Simulation summary

formula & symmetry & case & theory & remark & result \\
\hline
Re2CuAl & Pmmm & - & PBEsol & - & N(E) within ~0.2 eV of EF 0.875 states/eV per atom; mean carrier speed at the Fermi energy 4.564 10⁵ m/s \\
HfRuP & P-62m & - & PBE & - & N(E) within ~0.2 eV of EF 0.585 states/eV per atom \\
PbVCSn & Pmm2 & - & revPBE & - & N(E) within ~0.2 eV of EF 0.618 states/eV per atom; mean carrier speed at the Fermi energy 2.780 10⁵ m/s \\
Zr2OsCu & P4/mmm & +1.6% uniaxial strain along [110] & LDA+SOC & doubtful: the differences between the cells may be largely numerical noise or rounding & N(E) within ~0.2 eV of EF 0.823 states/eV per atom; mean carrier speed at the Fermi energy 3.156 10⁵ m/s \\
Sn3Si7 & I-4m2 & - & LAK & - & N(E) within ~0.2 eV of EF 0.084 states/eV per atom \\
Fe2CoPt5Ni2 & P4mm & - & PBE & - & N(E) within ~0.2 eV of EF 1.082 states/eV per atom; DOS spin polarization near EF -49.07 %; maximum local spin moment 2.964 Bohr magnetons \\
PdPtAsI & P3m1 & - & LAK & - & N(E) within ~0.2 eV of EF 0.597 states/eV per atom \\
PbSi2 & C2/m & - & PBE & doubtful & N(E) within ~0.2 eV of EF 0.081 states/eV per atom \\
C15 LaNi2 & - & -4.5% (001) biaxial strain, out-of-plane dimension fixed & PBE & - & N(E) within ~0.2 eV of EF 0.597 states/eV per atom; E_strain 52.13 meV atom⁻¹; mean in-plane normal stress in the tension-positive convention -12.56 GPa \\
BaZn2Sn2 & P4/nmm & biaxial ε∥ = +1%, (001) plane & PBEsol & doubtful & N(E) within ~0.2 eV of EF 0.310 states/eV per atom \\
ω-tantalum & - & - & RPBE & - & N(E) within ~0.2 eV of EF 1.051 states/eV per atom; mean carrier speed at the Fermi energy 4.458 10⁵ m/s \\
Cu6ZnGe & P-6m2 & biaxial ε∥ = -1.6%, (0001) plane & LDA & - & N(E) within ~0.2 eV of EF 0.283 states/eV per atom \\